Simulation summary

Q: What does r2SCAN+rVV10 give for the ligand transfer F* + B(CH3)3 → CH3* + BF(CH3)2, which hands CH3 to a top Hf atom (originally bonded to 5 F and 1 O) on amorphous HfO2 with 6.7 F per nm² (1.19 nm² cell) (remark: one patch of a glass that a learned potential made; the surface is metastable, as it has a lower form)?
A: The product-state length of the new C-Hf bond is 2.19 angstrom.